Calculated properties

RuGa3 (space group P42/mnm) by r2SCAN+rVV10 -> rigidity modulus 72 GPa, E-modulus 182 GPa
FeTiSn(PO4)3 (space group R3c) by r2SCAN+U -> calculated band gap Eg 2.8 eV
Y4AsTe3 (space group Cmmm) by r2SCAN+rVV10 -> volume per atom 28 Å3/atom
BiZrO4 (space group P-1) by an optimally tuned hybrid (PBE-based, with a spin-orbit correction) -> offset of the lowest direct gap above the band gap, calculated with the optimally tuned hybrid 0.00 eV